{"compound": "Mn₂Fe₂Co", "space_group": "R3̄m, no. 166", "method": "MACE-MPA-0 (machine-learned potential)", "formation energy [eV per atom]": 0.03}
{"compound": "Ga₂Al₂NP₃", "space_group": "P1, no. 1", "system": "neutral gallium vacancy (V_Ga) (next to 4 P), pure-element reservoirs, 32-atom supercell", "method": "HSE06", "remark": "doubtful: it includes the strain energy of another functional's geometry", "formation energy E_f [eV]": 4.74}
{"compound": "Rb₄IrO₄ (100)", "space_group": "I4/m, no. 87", "system": "12.2 Å thick layer", "method": "r²SCAN", "remark": "not the ground state", "maximum spin magnetic moment on a single atom [Bohr magnetons]": 1.361}
{"compound": "Cs₂MoOCl₅", "space_group": "I4mm, no. 107", "system": "sulfur atom occupying an oxygen lattice site (S_O), 1 of 4 replaced", "method": "r²SCAN", "a-axis lattice constant [Å]": 7.299, "lattice constant c [Å]": 10.28, "mean dopant–nearest-neighbour distance [Å]": 2.129, "relative variation of the volume per atom [%]": 0.489}
{"compound": "ordered GaSe₀.₃₇₅S₀.₆₂₅", "space_group": "Cm, no. 8", "method": "PET-MAD-S 1.6+D3(BJ) (machine-learned potential)", "shear modulus (VRH average) [GPa]": 20.28, "Young's modulus (Voigt–Reuss–Hill average) [GPa]": 50.99, "highest Gamma-point phonon wavenumber of the calculated cell [cm⁻¹]": 360.0, "mixing energy relative to GaSe and GaS in the P6̄m2 structure [meV/atom]": 6.658, "Poisson's ratio (Voigt–Reuss–Hill average)": 0.257}
{"compound": "SrNi₄Sn₂", "system": "(101) surface slab, thickness ≈ 8 Å, Pd substituted for the outermost Ni", "method": "PBEsol", "vacuum work function [eV]": 3.75}
{"compound": "BaSrMg₂Si₂", "space_group": "P4mm, no. 99", "system": "neutral barium vacancy (V_Ba), 24 atoms/cell", "method": "HSE06", "electronic DOS in a window of about ±0.4 eV centered on the Fermi energy [states/eV per atom]": 0.302}
{"compound": "Ti₃Pt₂Zn", "space_group": "Pmma, no. 51", "system": "magnesium atom occupying a titanium lattice site (Mg_Ti) (next to 6 Pt, 4 Ti and 2 Zn), 1 of 12 replaced", "method": "r²SCAN+rVV10", "remark": "doubtful: it includes the strain energy of another functional's geometry", "ΔE_sub [eV]": 0.74}